Simulation summary

ωB97M-V/C-PCM//B3LYP-D4 predicts that the wet-etch step in which aqueous HF cleaves the Ge-Ge bond of the GeH(GeH₃)(SiH₃)-GeH₃ cluster representing SiGe (3 further explicit waters, etchant at 1 mol/L, direct path with no adduct) (remark: this method missed its lab check) has a ΔG of the reactant complex vs. separated reactants (25 °C) of 41.1 kJ/mol, a transition-state free energy relative to infinitely separated reactants at 25 °C (Ge–F bond forms as Ge–Ge bond breaks, with 4 H transfers) of 177.8 kJ/mol and a Gibbs free energy of the product complex relative to the separated reactants at 25 °C of 48.8 kJ/mol.
PBE0-D3(BJ)/SMD//B3LYP-D4 gives the aqueous-phase hydrolysis of the Ge-O linkage by H₃O⁺ in the GeCl₂(OH)-OGeH₃ cluster representing GeO₂ (3 further explicit waters, etchant at 1 mol/L, associative path) (remark: this method missed its lab check) a ΔG of the reactant complex vs. separated reactants (25 °C) of 25.0 kJ/mol, a Gibbs free energy change at 25 °C from the separated reactants to transition state 1 (Ge-O bond-forming step) of 53.1 kJ/mol, a ΔG of the first intermediate (adduct) vs. separated reactants at 25 °C of 51.6 kJ/mol, a free energy of intermediate 2 (an adduct) with respect to the isolated reactants at 25 °C of 49.0 kJ/mol, a free energy of adduct intermediate IM3 with respect to the isolated reactants at 25 °C of 44.5 kJ/mol and a relative Gibbs energy of TS4 (Ge-O bond breaking, 25 °C, separated reactants set to zero) of 58.3 kJ/mol.
DLPNO-CCSD(T)/CBS//B3LYP-D4 plus ωB97M-V/SMD solvation predicts that the aqueous cleavage of the Si-C bond of Si(OH)3-CH2NH2 (a cluster model of a low-k film, as made or after a plasma) by F⁻ (3 further explicit waters, etchant at 1 mol/L, associative path) (remark: this method missed its lab check) has a ΔG of the reactant complex vs. separated reactants (25 °C) of 17.9 kJ/mol, a Gibbs free energy change at 25 °C from the separated reactants to transition state 1 (Si-F bond-forming step) of 73.4 kJ/mol, a ΔGIM relative to the sum of the isolated reactants (adduct intermediate, T = 25 °C) of 54.6 kJ/mol, a ΔG‡(TS2) with respect to the separated reactants for Si–C scission with H transfer at 25 °C of 113.4 kJ/mol and a Gibbs free energy of the product complex relative to the separated reactants at 25 °C of -85.2 kJ/mol.
r2SCAN-D4/SMD//B3LYP-D4 predicts that the aqueous cleavage of the Si-N bond of Si(NHSiH3)2F-NHSiH3 (a cluster model of silicon nitride) by water (helped by NH4⁺) (3 further explicit waters, etchant at 1 mol/L, associative path) (remark: this method missed its lab check) has a ΔG of the reactant complex vs. separated reactants (25 °C) of 27.4 kJ/mol, a Gibbs free energy change at 25 °C from the separated reactants to transition state 1 (Si-O bond-forming step) of 52.7 kJ/mol, a ΔG of the first intermediate (adduct) vs. separated reactants at 25 °C of 39.5 kJ/mol, a free energy of intermediate 2 (an adduct) with respect to the isolated reactants at 25 °C of 61.7 kJ/mol, a free energy of adduct intermediate IM3 with respect to the isolated reactants at 25 °C of 62.9 kJ/mol and a relative Gibbs energy of intermediate 4 (adduct, 25 °C, separated reactants taken as zero) of 12.3 kJ/mol.
ωB97M-V/C-PCM//B3LYP-D4 predicts that aqueous-phase scission of the silicon–germanium bond in SiH₃-GeH₃ (a molecular model for SiGe) by the OH⁻ ion (3 further explicit waters, etchant at 1 mol/L, associative path) (remark: this method missed its lab check) has a ΔG of the reactant complex vs. separated reactants (25 °C) of 39.7 kJ/mol, a Gibbs free energy change at 25 °C from the separated reactants to transition state 1 (Si-O bond-forming step) of 45.9 kJ/mol, a ΔG of the first intermediate (adduct) vs. separated reactants at 25 °C of 8.1 kJ/mol, a free energy of intermediate 2, with the bond cleaved and a new group on the centre, relative to the isolated reactants at 25 °C of -4.2 kJ/mol, a G(TS3, H transfer) − G(isolated reactants) at 25 °C of 2.1 kJ/mol and a Gibbs free energy of the product complex relative to the separated reactants at 25 °C of -64.7 kJ/mol.
PBE0-D3(BJ)/SMD//B3LYP-D4 predicts that the aqueous oxidation of the Si-Si bond of SiH2(OH)-SiH2SiH3 (a cluster model of silicon) by HO2⁻ (3 further explicit waters, etchant at 1 mol/L, multistep oxidation) (remark: this method missed its lab check) has a ΔG of the reactant complex vs. separated reactants (25 °C) of -10.9 kJ/mol, a Gibbs free energy change at 25 °C from the separated reactants to transition state 1 (Si-O bond-forming step) of 21.1 kJ/mol, a ΔGIM relative to the sum of the isolated reactants (adduct intermediate, T = 25 °C) of 1.0 kJ/mol, a G(TS2) − G(separated reactants) for Si–O bond making, Si–Si and O–O bond breaking and H transfer at 25 °C of 8.5 kJ/mol and a Gibbs free energy of the product complex relative to the separated reactants at 25 °C of -511.4 kJ/mol.
LC-ωPBE-D3(BJ)/SMD//B3LYP-D4 predicts that the aqueous cleavage of the Ti-N bond of Ti(OOH)(OH)2-NHTi(OH)3 (a cluster model of titanium nitride in peroxide) by F⁻ (3 further explicit waters, etchant at 1 mol/L, a path on which the metal first binds the new group) (remark: this method missed its lab check; includes the metal's uptake of water; the metal may hold too few waters; forms with a further bridge, which can be much lower, were left out) has a ΔG of the reactant complex vs. separated reactants (25 °C) of 16.7 kJ/mol, a Gibbs free energy change at 25 °C from the separated reactants to transition state 1 (Ti-F bond-forming step) of 36.4 kJ/mol, a Gibbs energy with respect to the infinitely separated reactants of the intermediate with the bond intact and a new group other than water coordinated to the metal at 25 °C of -20.2 kJ/mol, a ΔG(isolated reactants → transition state 2) for cleavage of the Ti–N bond at 25 °C of 14.1 kJ/mol and a Gibbs free energy of the product complex relative to the separated reactants at 25 °C of -48.0 kJ/mol.
ωB97M-V/SMD//B3LYP-D4 gives the aqueous reaction SiH-NH + H2O (Si–N cleavage, assisted by H₃PO₄) at a corner of the Si3N4 model cage Si₄(NH)₆ with H termination of the other corners (3 further explicit waters, etchant at 1 mol/L, associative path) (remark: this method missed its lab check) a ΔG of the reactant complex vs. separated reactants (25 °C) of -4.0 kJ/mol, a ΔGIM relative to the sum of the isolated reactants (adduct intermediate, T = 25 °C) of -9.3 kJ/mol and a Gibbs free energy of the product complex relative to the separated reactants at 25 °C of -116.6 kJ/mol.
LC-ωPBE-D3(BJ)/SMD//B3LYP-D4 predicts that the aqueous-phase H₂O₂/NH₃ oxidation of the Si–Si bond in a SiH(SiH₃)₂-SiH₃ cluster representing silicon (3 further explicit waters, etchant at 1 mol/L, its parts already together, multistep oxidation) (remark: this method missed its lab check) has a ΔG of the reactant complex vs. separated reactants (25 °C) of 27.5 kJ/mol, a Gibbs free energy change at 25 °C from the separated reactants to transition state 1 (Si-O bond-forming step) of 56.2 kJ/mol, a Gibbs free energy of the intermediate (bond intact) relative to the separated reactants at 25 °C of 47.7 kJ/mol, a G(TS2) − G(separated reactants) for Si–O bond making, Si–Si and O–O bond breaking and H transfer at 25 °C of 114.4 kJ/mol and a Gibbs free energy of the product complex relative to the separated reactants at 25 °C of -442.8 kJ/mol.
LC-ωPBE-D3(BJ)/SMD//B3LYP-D4 gives the aqueous cleavage of the Si-O bond of Si(OH)2-O in the ring Si(OH)2O(SiH2O)4 (a cluster model of SiO2) by acid hydrolysis with H3O⁺ (3 further explicit waters, etchant at 1 mol/L, associative path) (remark: this method missed its lab check; probably too high, as the hydronium must stay beside the bond) a ΔG of the reactant complex vs. separated reactants (25 °C) of 27.6 kJ/mol, a Gibbs free energy change at 25 °C from the separated reactants to transition state 1 (Si-O bond-forming step) of 77.5 kJ/mol, a ΔG of the first intermediate (adduct) vs. separated reactants at 25 °C of 76.8 kJ/mol, a relative free energy of the second transition structure (H transfer) at 25 °C, with the sum of the isolated reactants set to zero of 84.2 kJ/mol, a free energy of intermediate 2 (an adduct) with respect to the isolated reactants at 25 °C of 83.7 kJ/mol and a Gibbs free energy of the third transition state (Si–O cleavage with 2 H transfers) relative to the separated reactants at 25 °C of 83.4 kJ/mol.
ωB97M-V/SMD//B3LYP-D4 predicts that Si–N bond cleavage by H2O, aided by H₂PO₄⁻(aq), in the Si(NH₂)₃-NHSiH₃ cluster model of silicon nitride (3 further explicit waters, etchant at 1 mol/L, associative path) (remark: this method missed its lab check) has a ΔG of the reactant complex vs. separated reactants (25 °C) of 14.5 kJ/mol, a Gibbs free energy change at 25 °C from the separated reactants to transition state 1 (Si-O bond-forming step) of 35.8 kJ/mol, a ΔG of the first intermediate (adduct) vs. separated reactants at 25 °C of 10.6 kJ/mol, a relative free energy of the second transition structure (H transfer) at 25 °C, with the sum of the isolated reactants set to zero of 11.8 kJ/mol, a free energy of intermediate 2 (an adduct) with respect to the isolated reactants at 25 °C of -12.7 kJ/mol and a G(TS3, H transfer) − G(isolated reactants) at 25 °C of 0.4 kJ/mol.
PBE0-D3(BJ)/SMD//B3LYP-D4 gives the aqueous cleavage of the Si-O bond of SiF-O at a corner of the cage Si4O6, whose other corners bear H (a cluster model of SiO2) by acid hydrolysis with H3O⁺ (3 further explicit waters, etchant at 1 mol/L, associative path) (remark: this method missed its lab check; probably too high, as the hydronium must stay beside the bond) a ΔG of the reactant complex vs. separated reactants (25 °C) of 32.6 kJ/mol, a ΔG‡(TS1) vs. separated reactants (Si–O formation + H transfer, 25 °C) of 59.8 kJ/mol, a ΔG of the first intermediate (adduct) vs. separated reactants at 25 °C of 51.5 kJ/mol, a ΔG_TS2 (Si-O bond forming + H transfer, T = 25 °C, relative to the free reactants) of 66.4 kJ/mol, a free energy of intermediate 2 (an adduct) with respect to the isolated reactants at 25 °C of 54.2 kJ/mol and a G(TS3, H transfer) − G(isolated reactants) at 25 °C of 56.2 kJ/mol.